MACE-MPA-0+D3(BJ) (machine-learned potential) predicts that Ca2AlGaO5 (space group P1) has a formation energy from the elements of -3.0 eV atom⁻¹.

r²SCAN predicts that Rh2AgAu3Zn6 (space group I4mm) has a formation energy from the elements of -0.3 eV atom⁻¹.

HSE predicts that Y3PBi2 (space group P-3m1) (remark: doubtful: it includes the strain energy of another functional's geometry) has a formation energy from the elements of -1.3 eV atom⁻¹.

r²SCAN gives a 2D form of WSeTe (space group Pmmn) (number of layers: 1) (remark: doubtful: it includes the strain energy of another functional's geometry) a formation energy from the elements of -0.3 eV atom⁻¹.